Computed values

Task: estimate the transition-state theory on HSE06-D3(BJ)//r²SCAN+rVV10 result for the reaction [C4H9O3P]H* + MoO2Cl2 → [C4H9O3P]MoO2Cl* + HCl at a full inhibitor layer of butylphosphonic acid (bound by BuPO3H2 + OH* → PC4H10O3* + H2O; 3.4 per nm²) on amorphous MoO3 with 4.1 OH per nm² (a model of molybdenum's native oxide) (1.46 nm² cell, gas at 10 Pa) (remark: not checked against measurements; a chelated product may be lower; from a constrained structure, not a true saddle; one patch of a glass that a learned potential made; with estimated vibrations).
Answer: log10 of the reverse rate constant in s⁻¹ (400 °C) 10.9

Q: What does rev-vdW-DF2 give for the elementary step BHOC(CH$_3$)(CHC(CH$_3$)(O))(ads) → acac(ads) + BH(ads) on the Cu(111) surface (acac: acetylacetonate)?
A: The B-O distance in the transition state (breaking bond) is 2.19 Å, the magnitude of the transition state's imaginary frequency (rigid slab) is 245 cm-1, the net Bader charge on the adsorbate in the transition state is -0.64 e and the zero-point correction to the forward barrier is -0.02 eV.

Task: estimate the LAK on r²SCAN geometries result for an In atom (bonded to 5 O at 2.06 to 2.24 Å) in amorphous In-Ga oxide (In:Ga = 3:1) (defect-free, quenched sample 2) (remark: such values missed their lab check, which had only other elements; a learned potential made the glass).
Answer: quadrupole coupling C_Q of ¹¹⁵In -144 MHz

Task: estimate the dielectric-dependent range-separated hybrid r²SCAN result for Ag on Mo's site in free-standing monolayer 2H-MoS2 (remark: such values missed their lab check).
Answer: transition level above valence band (-1/-2) 2.83 eV, transition level below conduction band (-1/-2) -0.07 eV and transition level relative to the vacuum level (-1/-2) -3.83 eV